Calculated properties

Crystal  Space group  Case  Functional  Remark  Result
α-phase Al2O3(0001) surface after hydroxylation, with an areal density of bridging OH of 15.3 nm⁻²  -  reaction O-HfCl3* + H2O → O-HfCl2(OH)* + HCl (co-reactant's ligand exchange; following O-H* + HfCl4 → O-HfCl3* + HCl; the grafted Hf is bonded to one O and two OH of the surface), cell cross-section 1.37 nm² parallel to the surface  transition-state theory on HSE06-D3(BJ)//r2SCAN+rVV10  r2SCAN+rVV10 missed its lab check on barriers; the products lie above the transition state  log10 of the rate coefficient in s⁻¹ for crossing the barrier out of the adsorbed state at 300 °C 7.5; log10 of the rate coefficient in s⁻¹ for crossing the barrier out of the adsorbed state at 400 °C 8.4
the reaction SiI2* → SiI* + I* on Ni/Si-terminated NiSi(111)  -  -  optB88-vdW//rev-vdW-DF2  the same calculation in rev-vdW-DF2 missed its lab check; the saddle has no imaginary mode on a rigid slab; the surface itself rearranges; the barrier may be too low, as DFT didn't follow the whole path  transition-state energy referenced to the vapour-phase reactant -2.62 eV
antiparallel bilayer of GaSe-type AlTe on InSe in AbbA BaaB stacking  -  anion positions in capital letters, lowest plane first, strained to remove the lattice mismatch  rev-vdW-DF2  not checked against measurements  electrostatic potential difference (vacuum above minus vacuum below) 163.3 mV; ω_shear (rigid layers) 12.2 cm^-1; interlayer breathing mode of rigid layers 24.6 cm^-1
hydroxylated monoclinic HfO2(-111), with 2.3 terminal OH and 2.3 bridging OH per nm²  -  surface O atom (bonded to 3 Hf, and to Hf of the adsorbate; 1.3 Å below the adsorbate-free surface's top heavy atom) beside the adsorbed product of the step O-Hf(NEtMe)3* + H2O → O-Hf(NEtMe)2(OH)* + HNEtMe (earlier: Hf(NEtMe)4 binds at O-H and loses NEtMe as HNEtMe), coverage 0.76 per nm²  HSE06 ΔSCF on r2SCAN+rVV10 geometries  its lab check passed, but had no case like this; the product may have lower forms  binding energy E_b of the oxygen 1s level with respect to the vacuum level of the surface without adsorbates (calibrated to one measured line) 535.17 eV; XPS chemical shift of O 1s from the substrate component -0.02 eV
O vacancy with 2 added H atoms near the amorphous Al2O3/amorphous InGa3Zn2O8 interface  -  0.3 Å deep in a-InGa3Zn2O8, measured from interface 1  r2SCAN  one site in one model; one charge is only metastable; the same calculation in HSE06 missed its lab check  +2/+1 trap level above the valence band edge of amorphous InGa3Zn2O8 4.08 eV
a 5-layer stack of WS2 in AbA BcB AbA BaB CbC stacking  -  sites lettered from the bottom, anions in capitals  r2SCAN+rVV10  -  lattice parameter fixed to that of the isolated monolayer 3.173 Å
Ti substituting for Mo in free-standing monolayer 2H-MoS2  -  -  r2SCAN+rVV10  such values missed their lab check  (+1/0) thermodynamic transition level above the valence band edge -0.20 eV; (+1/0) thermodynamic transition level below the conduction band edge 1.96 eV; (+1/0) charge transition level relative to the vacuum level -6.36 eV; (0/-1) thermodynamic transition level above the valence band edge 0.71 eV; (0/-1) thermodynamic transition level below the conduction band edge 1.06 eV; (0/-1) charge transition level relative to the vacuum level -5.45 eV
proton dissociation step [Fe(CH3N5)(OH)(H2O)4]^2+ <=> [Fe(CH3N5)(OH)2(H2O)3]^+ + H^+ in water  -  ligand, in any protonation state: 5-aminotetrazolate  ωB97M-V/SMD//B3LYP-D4 with 12 explicit outer waters  this method missed its lab check; the method's mean absolute error on like measurements is 1.6 log units  pKa value at 25 °C 3.9; Δ_rG° at 25 °C 22.2 kJ mol⁻¹
Al  Fm-3m  interstitial O, most stable site, O next to 4 Al  r2SCAN  rough, from a coarse k-mesh  V_rel 7.7 Å3
solid Ta(tBu-amd)2(NtBu)Br  -  molecular crystal in P21/c with Z = 4 in the primitive cell, ordered approximant of a disordered structure  r2SCAN+rVV10//rev-vdW-DF2  the same calculation in rev-vdW-DF2 missed its lab check on differences between like compounds  sublimation energy at 0 K without ZPE 153.3 kJ mol⁻¹; ΔH_sub(298 K) estimated as ΔE_static − 2RT 148.3 kJ mol⁻¹
non-crystalline HfO2 layer over a non-crystalline Al2O3 underlayer  -  Hf atom (bonded to 6 O at 2.04 to 2.24 Å; 2.3 Å from the defect's centre; 3.7 Å into the amorphous HfO2 from the interface) at an O vacancy (charge +1; spin moment 1 μB; 4.1 Å into the amorphous HfO2 from the interface) in a stack  r2SCAN ΔSCF on HSE06 geometries  atoms' shifts narrowly missed their lab check; one small model of the interface; the mean of any spin-split line; includes a wider rearrangement of the stack; includes a move of the unpaired electrons, which photoemission may not show; the frozen core made Hf's shifts 21% too large in test molecules  Hf 4f core-level shift (CLS) referenced to the same atom in the defect-free cell -0.58 eV
amorphous In-Ga-O with In:Ga = 1:2  -  O atom (neighbours Ga at 1.81 Å (which has 4 O), Ga at 1.91 Å (4 O), In at 2.14 Å (5 O); 2.56 Å from the defect) at an O vacancy holding one H (charge +1; as H on metal; the missing O was bonded to 1 In and 2 Ga; nearest metals Ga at 1.9 Å, Ga at 2.0 Å, In at 2.3 Å, In at 3.3 Å and Ga at 3.5 Å)  HSE06 ΔSCF on r2SCAN geometries  not checked against measurements; a learned potential made the glass; without the cell's charged background, about 0.2 eV higher per unit of positive charge  core-electron binding energy shift ΔCEBE of O 1s from the O mean in the defect-free film 0.34 eV
amorphous InGaZnO_x (In/Ga/Zn molar ratio 1/1/4)  -  O atom (bonded to 4 Zn at 1.92 to 2.06 Å), defect-free, melt-quenched sample 3  r2SCAN  such values missed their lab check; a learned potential made the glass; the sign means little, as η is near 1  C_Q(¹⁷O) 2.57 MHz; EFG asymmetry parameter η 0.98
gas-phase reaction Al(iBu)3 + NH3 → Al(iBu)2(NH2) + isobutane  -  -  ωB97M-V//PBE0-D3(BJ)  not checked against measurements; the barrier from the reactants' complex may be much higher  enthalpy of activation at 298 K (one step, relative to separated reactants) 20.2 kJ mol⁻¹; one-step Gibbs activation energy at 298 K and 1 bar with respect to the free reactants 65 kJ mol⁻¹; one-step Gibbs activation energy at 500 K and 1 bar with respect to the free reactants 95 kJ mol⁻¹; one-step Gibbs activation energy at 700 K and 1 bar with respect to the free reactants 124 kJ mol⁻¹
second transition state in the aqueous oxidation of the Si-Si bond of SiH(SiH3)(OH)-SiH3 (a cluster model of silicon) by peracetic acid  -  3 further explicit waters, etchant at 1 mol/L, multistep oxidation; at this point: Si-O forms, Si-Si breaks and O-O breaks  ωB97M-V/SMD//B3LYP-D4  -  WBI(Si–Si_leaving) 0.78; IAO net charge q(Si) of the central atom 0.84 e; net atomic charge of the leaving Si from IAO population analysis 0.33 e
wurtzite GaN alloyed with Ca and Ta at 25% and 12.5% of the cation sites, respectively  -  0 GPa, Ga30Ca12Ta6N48 quasirandom supercell, single configuration  HSE06 on r2SCAN+rVV10 geometries  this method missed its lab check  calculated bandgap (counting any defect levels) 2.34 eV
gaseous Nb(OEt)3  -  name: triethoxoniobium  ωB97X-D3(BJ)  -  Hirshfeld charge on Nb 0.50 e; Hirshfeld charge on each ethoxo ligand -0.17 e
Mg-doped wurtzite ZnO with Mg on 66.7% of cation sites  -  (0001) film, biaxial strain ε = -3%, one quasi-random cation arrangement in a Mg32Zn16O48 cell  r2SCAN+rVV10  -  mean Z*_⊥(Mg), perpendicular to c 1.85 e; mean Z*_∥(Mg), parallel to c 1.90 e; mean Z*_⊥(Zn), perpendicular to c 1.90 e; mean Z*_∥(Zn), parallel to c 2.01 e; mean Z*_⊥(O), perpendicular to c -1.87 e; mean Z*_∥(O), parallel to c -1.94 e
polar orthorhombic (Pca21) Hf0.5Zr0.5O2 with Ca on 3.12% of the cation sites and compensating vacancies on 1.56% of the O sites  -  (001) film at -3% biaxial strain, one quasi-random Zr16Hf15CaO63 cell, single domain, axis 1 the long one and 3 along the polarization as counted from fluorite  r2SCAN  not checked against measurements; functionals disagree widely  piezoelectric coefficient e33 -0.24 C/m²
Ga2O3 in the amorphous phase  -  O atom (bonded to 3 Ga; 2.80 Å from the defect) at an O vacancy holding one H (charge -1; as H on metal; the missing O was bonded to 3 Ga; nearest metals Ga at 1.7 Å, Ga at 1.9 Å, Ga at 2.3 Å, Ga at 3.4 Å and Ga at 3.6 Å)  r2SCAN  such values missed their lab check; a learned potential made the glass; metals trap two of the electrons, and in HSE06 such forms are almost never as stable as charge +1  C_Q(¹⁷O) 3.47 MHz; EFG asymmetry parameter η 0.74
hydroxylated monoclinic ZrO2 (-111) facet with 4.5 μ-OH groups per nm²  -  surface O atom (bonded to 2 Zr; accepting an H bond from N; 0.4 Å below the adsorbate-free surface's top heavy atom) beside reacted Hf(NEtMe)4 (turned into C12H33HfN4 (with H from the slab, on O and Zr)), at a coverage of 0.75/nm²  PBEsol ΔSCF on r2SCAN+rVV10 geometries  its lab check passed, but had no case like this; other products may be lower  binding energy E_b of the oxygen 1s level with respect to the vacuum level of the surface without adsorbates (calibrated to one measured line) 533.90 eV; XPS chemical shift of O 1s from the substrate component -0.93 eV
an extra Nb atom in amorphous Ru50Ta50  -  relaxed from the largest voids, mean over sites  r2SCAN  not checked against measurements; a learned potential made the glass; other atoms move most in some hops  E_sol at the saddle point of the easiest hop, referenced to bulk Nb 2.19 eV
cubic iron (Fe)  Im-3m, no. 229  cleavage along a (110) plane doped with Cu at Fe sites, Cu coverage 4.55 atoms nm⁻² or 1 per 4 primitive 1×1 cells, no net cell charge, cleavage through a 1.97 Å interlayer gap  r2SCAN+rVV10 on rescaled PBEsol geometries  the same calculation in PBEsol missed its lab check  change in relaxed cleavage energy per copper atom (energy of segregation from the crystal to the cleaved surface, negative means embrittlement) -0.64 eV; change in relaxed work of separation ΔW_sep/W_sep,0 relative to the pure crystal -7.7 %
InGaZnO4 in the amorphous phase  -  In atom (with a share of the trapped electrons; neighbours O at 2.10, 2.23, 2.25, 2.36 and 2.44 Å; nearest metal In at 2.79 Å; 5.1 Å from the defect) at interstitial H (charge -1; as a hydroxyl; nearest metals Zn at 2.4 Å, Ga at 2.5 Å, Ga at 2.5 Å, In at 2.7 Å and Zn at 3.2 Å)  r2SCAN  not checked against measurements; a learned potential made the glass; metals trap two of the electrons, and in HSE06 such forms are almost never as stable as charge +1; includes a lasting rearrangement of the glass; without the cell's charged background, about 0.2 eV higher per unit of positive charge; with the core hole its sign may differ  initial-state In 1s core-level shift (CLS) from the mean In binding energy in the defect-free film 0.14 eV; initial-state In 1s core-level binding energy shift relative to the same atom in the defect-free structure 0.22 eV